Simulation summary

[r²SCAN] Sr2Pt3SnGe4 (P-4m2): average partial charge on strontium by Bader partitioning = 1.41 e, average partial charge on platinum by Bader partitioning = -1.16 e, average partial charge on tin by Bader partitioning = 0.26 e, average partial charge on germanium by Bader partitioning = 0.10 e